single Cu adatom on the Ta(110) surface whose outermost layer is one-quarter Pt by r2SCAN+rVV10 (remark: the added element's arrangement is assumed) -> shortest distance to an Ta atom at the transition state of the lowest-barrier hop 2.49 angstrom, vertical distance above the clean surface's outermost atom at the saddle of the minimum-barrier hop 2.01 angstrom, q_Bader(TS), lowest-barrier hop -0.36 e, absolute Hirshfeld spin moment of the adatom at the saddle point of the easiest hop 0.00 μ_B